Calculated properties

At the HSE06 (relaxed in HSE06) level, fluorine substituting for oxygen in amorphous InGaZnO₄ generated with a cooling rate of 3 K/ps (where the removed O had bonds to Ga (1.90 Å), Zn (1.92 and 2.01 Å) and In (2.30 Å)) (remark: a learned potential made the glass; not checked against measurements; one site in one model) shows an O vacancy filling energy relative to ½F₂ (q = 0 empty, q = +1 filled, EF at the CBM, negative if exothermic) of -4.08 eV and an O vacancy filling energy relative to ½F₂ (q = +2 empty, q = +1 filled, EF at the CBM, negative if exothermic) of -3.95 eV.